compound  space group  case  theory  remark  result
SnSi₃C₂Ge₂  P3m1  +1% biaxial strain in the (0001) plane  LDA  -  near-Fermi-level density of states (DOS, window half-width ≈ 0.4 eV) 0.123 states/eV per atom; E_strained − E_unstrained 2.349 meV/atom; average in-plane stress (tensile positive) 2.387 GPa
NbSiC2  P3m1  -  r2SCAN  -  near-Fermi-level density of states (DOS, window half-width ≈ 0.4 eV) 0.260 states/eV per atom
ZrVTa₂Ti₂C₆  P3m1  -3% biaxial strain in the (0001) plane  PBE  -  near-Fermi-level density of states (DOS, window half-width ≈ 0.4 eV) 0.301 states/eV per atom
WTi₂VS₈  Cmm2  -  r2SCAN  -  near-Fermi-level density of states (DOS, window half-width ≈ 0.4 eV) 0.603 states/eV per atom
W₃N₈  Cmmm  +1% biaxial strain in the (100) plane, other dimensions held  PBE  -  near-Fermi-level density of states (DOS, window half-width ≈ 0.4 eV) 0.800 states/eV per atom; E_strained − E_unstrained 3.855 meV/atom; average in-plane stress (tensile positive) 5.263 GPa
NbMoN2  P-3m1  P-3m1 order with 25% unlike pairs  r2SCAN  -  near-Fermi-level density of states (DOS, window half-width ≈ 0.4 eV) 0.392 states/eV per atom
NbW₂MoS₈  Pmm2  -1% biaxial strain in the (010) plane  LDA  -  near-Fermi-level density of states (DOS, window half-width ≈ 0.4 eV) 0.234 states/eV per atom
Ni₉Pt₂Mn  P4/mmm  -  LDA  -  near-Fermi-level density of states (DOS, window half-width ≈ 0.4 eV) 1.437 states/eV per atom; DOS spin polarization near EF -37.26 %; largest local spin magnetic moment μ_spin 3.267 μ_B
CuZn5O6  Cm  -  PBE  doubtful  near-Fermi-level density of states (DOS, window half-width ≈ 0.4 eV) 0.266 states/eV per atom; DOS spin polarization near EF -62.94 %; largest local spin magnetic moment μ_spin 0.568 μ_B
Ti2SiGe3  C2221  -  revTPSS  -  near-Fermi-level density of states (DOS, window half-width ≈ 0.4 eV) 0.355 states/eV per atom
Hf₂VN₃  P2₁/m  no spin  LDA  -  near-Fermi-level density of states (DOS, window half-width ≈ 0.4 eV) 0.457 states/eV per atom
HfZrMo2N4  Cm  -  PBE  -  near-Fermi-level density of states (DOS, window half-width ≈ 0.4 eV) 0.237 states/eV per atom